Ba2Sn3O8 in C2/m, Sn-site Al, Wyck. 2a, frac. coords. 0 0 0, most defect-favoring growth limit
functional: r²SCAN with HSE06 band edges
formation energy with Fermi level at valence band top (charge 0): 1.80 eV

Aurivillius-phase Bi2W2O9 in Pbcn, Bi-site Pb, at the defect's most favorable μ limit
functional: r²SCAN with HSE06 band edges
formation energy with Fermi level at valence band top (charge +1): 0.30 eV

RbNa2BO3 in Pmmn, B interstitial, at the defect's most favorable μ limit
functional: r²SCAN with HSE06 band edges
remark: further charges may be stable
formation energy with Fermi level at valence band top (charge +3): -2.94 eV
formation energy with Fermi level at valence band top (charge +2): -0.76 eV
formation energy with Fermi level at valence band top (charge +1): 0.44 eV
formation energy with Fermi level at valence band top (charge 0): 3.30 eV

BaAl(BO3)F2 (BABF) in P-62c, Ba-site Eu, at the defect's most favorable μ limit
functional: r²SCAN with HSE06 band edges
formation energy with Fermi level at valence band top (charge +1): -2.21 eV
formation energy with Fermi level at valence band top (charge 0): 0.49 eV

rhombohedral lanthanum oxyfluoride in R-3m, F-site S, at the defect's most favorable μ limit
functional: r²SCAN with HSE06 band edges
remark: further charges may be stable
formation energy with Fermi level at valence band top (charge +2): -0.30 eV
formation energy with Fermi level at valence band top (charge -1): 4.86 eV

cubic perovskite barium tin oxide, Ba-on-Sn antisite, at the defect's most favorable μ limit
functional: r²SCAN with HSE06 band edges
formation energy with Fermi level at valence band top (charge -2): 8.15 eV

SrMg2N2 in P-3m1, Mg-site Fe, at the defect's most favorable μ limit
functional: r²SCAN with HSE06 band edges
formation energy with Fermi level at valence band top (charge +4): -1.32 eV
formation energy with Fermi level at valence band top (charge +3): -1.13 eV
formation energy with Fermi level at valence band top (charge +2): -0.90 eV
formation energy with Fermi level at valence band top (charge +1): -0.47 eV

Ba3Sb2O in Pbam, H interstitial defect, at the defect's most favorable μ limit
functional: r²SCAN+rVV10 with HSE06 band edges
formation energy with Fermi level at valence band top (charge +1): -0.02 eV

Ba3P6O6N8 in P-3, Ba-site Mn, Wyckoff 2d, x = 1/3, y = 2/3, z = 0.11, equilibrium with the decomposition phases
functional: r²SCAN with HSE06 band edges
remark: further charges may be stable
formation energy with Fermi level at valence band top (charge 0): 3.48 eV
formation energy with Fermi level at valence band top (charge -1): 7.76 eV
formation energy with Fermi level at valence band top (charge -2): 13.13 eV
formation energy with Fermi level at valence band top (charge -3): 18.42 eV

SbOF3 in P-1, F interstitial, atomic chemical potentials pinned by the products of host decomposition
functional: r²SCAN+rVV10 with HSE06 band edges
formation energy with Fermi level at valence band top (charge +1): 0.58 eV

Ba3(VO)2(PO4)4 in P-1, Ba interstitial, atomic chemical potentials pinned by the products of host decomposition
functional: r²SCAN with HSE06 band edges
remark: further charges may be stable
formation energy with Fermi level at valence band top (charge +2): -1.54 eV

K4Nb8SiO18(PO4)4 in P-4m2, O-site F, 2g (0, 0.5, 0.75), in the defect's most favourable growth limit
functional: r²SCAN with HSE06 band edges
remark: further charges may be stable; By its imaginary polar vibration the perfect crystal would distort at 0 K, and these numbers are for the undistorted form
formation energy with Fermi level at valence band top (charge 0): 0.19 eV

thoreaulite (SnTa2O6), O-site Cl, at (0.07, 0.08, 0.59), Wyckoff 8f, defect E_form minimized over allowed chemical potentials
functional: r²SCAN with HSE06 band edges
formation energy with Fermi level at valence band top (charge +1): 0.03 eV

CdGaON in Pca2_1, O-on-N antisite, atomic chemical potentials pinned by the products of host decomposition
functional: r²SCAN with HSE06 band edges
remark: further charges may be stable; Its formation energy is below zero at every Fermi level, so either the crystal takes up this defect in bulk, or a competing phase that would limit it isn't listed
formation energy with Fermi level at valence band top (charge +1): -1.94 eV
formation energy with Fermi level at valence band top (charge 0): -0.31 eV

NaTa3O8 in Ibam, Na on Ta's site, site 8j at 0.24 0.26 0, in the growth that favours it most
functional: r²SCAN with HSE06 band edges
formation energy with Fermi level at valence band top (charge +4): 1.55 eV

Li3NbO4 in P2/c, Li on Nb's site, in the growth that favours it most
functional: r²SCAN with HSE06 band edges
formation energy with Fermi level at valence band top (charge +3): 1.43 eV
formation energy with Fermi level at valence band top (charge +2): 1.76 eV
formation energy with Fermi level at valence band top (charge +1): 2.80 eV
formation energy with Fermi level at valence band top (charge 0): 4.05 eV
formation energy with Fermi level at valence band top (charge -1): 5.88 eV
formation energy with Fermi level at valence band top (charge -2): 8.19 eV

scheelite-type potassium pertechnetate, K-site Ba, at the defect's most favorable μ limit
functional: r²SCAN with HSE06 band edges
remark: further charges may be stable; Its formation energy is below zero at every Fermi level, so either the crystal takes up this defect in bulk, or a competing phase that would limit it isn't listed
formation energy with Fermi level at valence band top (charge 0): -0.59 eV

MgHgTe2 in I-42d, Hg interstitial, at the defect's most favorable μ limit
functional: r²SCAN+rVV10 with HSE06 band edges
remark: further charges may be stable
formation energy with Fermi level at valence band top (charge +2): -0.55 eV
formation energy with Fermi level at valence band top (charge 0): 1.33 eV

podlesnoite (BaCa2(CO3)2F2), Ba-site La, at the defect's most favorable μ limit
functional: r²SCAN with HSE06 band edges
remark: further charges may be stable
formation energy with Fermi level at valence band top (charge +1): -2.78 eV

Ba2ZrTiO6 in Fm-3m, Ba-site La, at the defect's most favorable μ limit
functional: r²SCAN with HSE06 band edges
remark: further charges may be stable
formation energy with Fermi level at valence band top (charge +1): -3.00 eV
formation energy with Fermi level at valence band top (charge 0): 0.80 eV

Li7NbO6 in R3, O-site Cl, 9b (0.05 0.35 0.93), allowed μi giving the lowest defect E_form
functional: r²SCAN with HSE06 band edges
remark: further charges may be stable; The perfect crystal gains by a distortion that a defect or a carrier set off in another calculation, so it is probably unstable at 0 K, and these numbers are for the undistorted form
formation energy with Fermi level at valence band top (charge +1): -2.18 eV

Ca4GeN4 in P2_1/c, N interstitial, at the defect's most favorable μ limit
functional: r²SCAN with HSE06 band edges
remark: further charges may be stable
formation energy with Fermi level at valence band top (charge +3): -0.13 eV
formation energy with Fermi level at valence band top (charge +2): -0.11 eV

Hf3O3N2 in Cmcm, O-site C, 4c position, (x, y, z) = (0, 0.75, 0.25), growth chemical potentials minimizing the defect's E_form
functional: r²SCAN with HSE06 band edges
remark: further charges may be stable
formation energy with Fermi level at valence band top (charge -2): 7.28 eV

Ca6SnO8 in Fm-3m, Sn-site Al, at the defect's most favorable μ limit
functional: r²SCAN with HSE06 band edges
remark: further charges may be stable
formation energy with Fermi level at valence band top (charge 0): 1.89 eV

Li4UO5 in I4/m, U-site Co, at the defect's most favorable μ limit
functional: r²SCAN with HSE06 band edges
formation energy with Fermi level at valence band top (charge +1): 2.20 eV
formation energy with Fermi level at valence band top (charge 0): 3.29 eV
formation energy with Fermi level at valence band top (charge -1): 4.38 eV
formation energy with Fermi level at valence band top (charge -2): 6.29 eV
formation energy with Fermi level at valence band top (charge -3): 9.24 eV

Sr2GeO4 in Pna21, interstitial O, in the growth that favours it most
functional: r²SCAN with HSE06 band edges
remark: further charges may be stable
formation energy with Fermi level at valence band top (charge +2): 0.58 eV

V2O3(SeO4)2 in C2/c, vanadium vacancy, atomic chemical potentials pinned by the products of host decomposition
functional: r²SCAN with HSE06 band edges
formation energy with Fermi level at valence band top (charge +3): -0.47 eV
formation energy with Fermi level at valence band top (charge +2): 0.69 eV

BaSr2O3 in P-3m1, Sr-site Ni, at the defect's most favorable μ limit
functional: r²SCAN with HSE06 band edges
formation energy with Fermi level at valence band top (charge +2): 0.96 eV
formation energy with Fermi level at valence band top (charge +1): 0.79 eV

α-bismuth(III) oxide in P2_1/c, O-site C, Wyckoff 4e, fractional coordinates (0.28, 0.2, 0.21), defect formation energy minimized over allowed chemical potentials
functional: r²SCAN with HSE06 band edges
remark: further charges may be stable
formation energy with Fermi level at valence band top (charge +3): -0.10 eV

Tb3ONSe2 in C2/m, O-site F, at the defect's most favorable μ limit
functional: r²SCAN with HSE06 band edges
remark: further charges may be stable
formation energy with Fermi level at valence band top (charge 0): 0.42 eV

SrC2O2N2 (strontium cyanate) in R3c, N-site S, 18b site (0.02, 0.12, 0.64), in equilibrium with the compound's decomposition products
functional: r²SCAN with HSE06 band edges
formation energy with Fermi level at valence band top (charge +1): 0.41 eV

Ca2PtSnO6 in P21/c, Pt on Ca's site, in the growth that favours it most
functional: r²SCAN with HSE06 band edges
remark: further charges may be stable
formation energy with Fermi level at valence band top (charge +2): 0.10 eV